DFT results

compound & symmetry & case & expt. & method & electron effective mass [m₀] \\
\hline
GaAlN₂ & P3m1, No. 156 & biaxial ε∥ = +2%, (112̄0) plane & - & r2SCAN meta-GGA & 0.23 \\
Mg3CdSe4 & P-43m & - & - & rev-vdW-DF2 & 0.15 \\
matlockite-type SrFCl & P4/nmm, No. 129 & - & - & DFT (PBEsol) & 0.54 \\
fluorite calcium difluoride & - & biaxial ε∥ = -1%, (001) plane & - & PBE+D3(BJ) & 0.55 \\
K₂PdC₂ & P3̄m1, No. 164 & ε_[0001] = +1%, uniaxial & - & DFT (PBE) & 0.38 \\
zinc-blende cadmium(II) telluride & - & - & electron mass = 0.11 m_e (density-of-states) & DFT (PBEsol) & 0.05 \\
beta-CdH₂O₂ & - & - & - & r2SCAN+D3(BJ) & 0.33 \\
MgZnO2 & P-6m2 & -2% biaxial strain in the (0001) plane & - & optB88-vdW & 0.25 \\